r²SCAN+rVV10 run on As5HfNd3 [P6_3/mcm, No. 193] finished: spin polarisation of the current, negative for the minority spin = 0.0 %, root-mean-square Fermi velocity = 6.41 10⁵ m/s, lowest plasma frequency of any direction = 1.73 eV, resistivity times mean free path = 34.2 10⁻¹⁶ Ω m², resistivity times mean free path, along the best axis = 17.1 10⁻¹⁶ Ω m², resistivity times mean free path, along the worst axis = 68.5 10⁻¹⁶ Ω m²
r²SCAN+rVV10 run on K3AsSe3 [P213] finished: calculated band gap = 2.41 eV
r2SCAN meta-GGA run on CMo2SiTh [Cmcm, No. 63] finished: width of the hyperbolic range of photon energy = 0.00 eV, chroma C* = 2, lightness L* = 77, redness a* = 2, yellowness b* = 2, least plasma energy over polarisations = 2.25 eV
DFT (PBEsol) run on H6Na2NiTi [P4/mmm, No. 123] (remark: the magnetic order is undecided) finished: largest atomic moment = 0.15 μB, magnetisation = 0.04 T, size of the spin polarisation at Fermi level = 13 %, lead of parallel spins over the best other order = 2 meV per magnetic atom
PBEsol, harmonic run on TmCuO3 [R3c] finished: lowest optical phonon at Γ (negative if imaginary) by PBEsol = 113 cm⁻¹, highest phonon at Γ without the LO shift by PBEsol = 597 cm⁻¹, lowest phonon among the waves that double the cell (negative if imaginary) by PBEsol = 48 cm⁻¹, most imaginary phonon (negative, or 0 if there is none) by PBEsol = 0 cm⁻¹, top of the phonon spectrum by PBEsol = 597 cm⁻¹, mean phonon frequency by PBEsol = 313 cm⁻¹
the RPA on parting layers (on PBE's orbitals, with r²SCAN+rVV10's spacing and relaxation) run on Mg(ClO2)2 (magnesium chlorite) [P-1, No. 2] finished: exfoliation energy by the RPA = 12.6 meV/Å²
r2SCAN meta-GGA run on CaIn2 [P6_3/mmc, No. 194] finished: logarithmic mean energy of the phonons that couple in r2SCAN = 10.7 meV, product of λ and the phonons' mean square energy in r2SCAN = 21 meV², thermodynamic critical field at 0 K = 0 mT
r²SCAN+rVV10 run on Cs3K2P3Th [C2/m, No. 12] finished: density = 3.85 g/cm³, energy above competing phases = -8 meV/atom, cohesive energy = 3.06 eV/atom
r²SCAN+rVV10 run on Li3S4Ta [I-42m, No. 121] finished: calculated band gap = 3.15 eV
r2SCAN meta-GGA run on Cu4PdY [F-43m, No. 216] finished: volume = 14.4 Å³/atom
HSE06 hybrid DFT run on AlHg2PSe2 [Imm2, No. 44] finished: formation energy = -0.47 eV/atom
r2SCAN meta-GGA run on NaAuS2 [Amm2] finished: electronic permittivity = 6.24, lowest optical vibration at Γ = 81 cm⁻¹, highest vibration at Γ, with the longitudinal shift = 358 cm⁻¹